Computed values

* N on O's site in amorphous InGaZnO4 of low density (5.53 g/cm³), at an O site originally bonded to Ga at 1.81 Å, Ga at 1.90 Å, In at 2.14 Å: DD-PBE0 (remark: a learned potential made the glass; not checked against measurements, and a related check on crystals missed; one site in one model) (+/-) level's depth below the conduction band minimum 1.44 eV, (+/-) level relative to the valence band maximum 2.21 eV